Calculated properties

BaYCrNiO5 [P4mm] by r2SCAN → density of states within about 0.2 eV of the Fermi energy 0.415 states/eV per atom, electron spin polarization in an energy window around EF 62.78 %, largest local magnetic moment (spin contribution) 2.631 μB
C3H3N7S3 [P-1], at p = 3 GPa by HISS (remark: doubtful) → hole effective mass mh* harmonically averaged over directions 3.094 m_0
Cr3AgS8 [C2/m] by PBEsol → enthalpy of formation -0.27 eV/atom
C18H12Br4 [P-1], (001)-plane biaxial strain: +2.4% by HSE06+D3 → distance from H to its farthest first-shell neighbor 1.088 Å
AlAsSiS [P3m1], -1% biaxial strain in the (0001) plane by r²SCAN+D3(BJ) → volume 22.1 Å^3/atom
C22H14N2 [P21/c] by TASK (remark: doubtful) → hole effective mass mh* harmonically averaged over directions 3.235 m_0
K2NaLaF6 [I4/m], (001)-plane biaxial strain: +0.75% by HSE06 → electron band mass 0.57 m_0
Ti2MoSiGe5 [C2] by PET-OMAD-S (machine-learned potential) → volume 14.9 Å^3/atom